Computed values

The reaction C4H9S* → C4H9* + S* at a full inhibitor layer of butanethiol (bound by BuSH → C4H9S* + ½ H2; 5.9 per nm²) on clean Cu(100) (1.01 nm² supercell) was studied in transition-state theory on r2SCAN+rVV10 (remark: this method missed its lab check on layers' densities and losses; the loss may only thin the layer; the product can fall back, so it assumes a further step that takes 1 s; the products may lie far above their lowest places; with estimated vibrations), where its log10 of the net rate per site in s⁻¹ at 150 °C, for this reaction in the absence of competing ones equals -2.5, its log10 of the net rate per site in s⁻¹ at 250 °C, for this reaction in the absence of competing ones equals -2.1, its log10 of the net rate per site in s⁻¹ at 350 °C, for this reaction in the absence of competing ones equals -1.7 and its log10 of the net rate per site in s⁻¹ at 450 °C, for this reaction in the absence of competing ones equals -1.5.

The reaction Mo(C6H6)(C6H6·H)* + H2 → MoH(C6H6)(C6H6·H)* + H* (with that H on an atom that held the fragment) on β-Si3N4(0001) with 6.0 OH and 6.0 NH per nm², carrying the product of O-H* + Mo(C6H6)2 → O-Mo(C6H6)(C6H6·H)* (cell footprint 1.50 nm², gas pressure set to 10 Pa) was studied in transition-state theory on rev-vdW-DF2//r2SCAN+rVV10 (remark: not checked against measurements; a by-product's leaving isn't counted; a higher saddle may lie on the way; a lower path may exist; a product has no bond to the surface, and might desorb; other bonds change too; the product can fall back, so it assumes a further step that takes 1 s; the slab has a lower form; with estimated vibrations), where its log10 of the net rate per site in s⁻¹ at 150 °C, for this reaction in the absence of competing ones equals -7.6, its log10 of the net rate per site in s⁻¹ at 250 °C, for this reaction in the absence of competing ones equals -6.8, its log10 of the net rate per site in s⁻¹ at 350 °C, for this reaction in the absence of competing ones equals -7.4 and its log10 of the net rate per site in s⁻¹ at 450 °C, for this reaction in the absence of competing ones equals -7.9.